First-principles data

the reaction Ru(C6H6)(tmm)* → Ru(C6H6)* + tmm* on Ru(0001) precovered with 7.5 NH per nm² (1.59 nm² cell, tmm: trimethylenemethane) was studied in harmonic transition-state theory on RPBE//rev-vdW-DF2 (remark: the layer has a lower arrangement that the search missed; the barrier may be too high, as the path starts above the reactants' lowest state; may be too fast, as any rise to the separated fragments isn't counted), where its log10 γ (reaction probability per gas-phase collision with the surface, no blocking by the layer, 300 °C) equals -36.0.
the reaction RhCl(PF3)2* → RhCl(PF3)* + PF3* on Rh(211) precovered with 7.9 NH per nm² (1.78 nm² cell) was studied in harmonic transition-state theory on RPBE//rev-vdW-DF2 (remark: the saddle has no imaginary mode on a rigid slab; may be too fast, as any rise to the separated fragments isn't counted), where its log10 γ (reaction probability per gas-phase collision with the surface, no blocking by the layer, 300 °C) equals -5.9.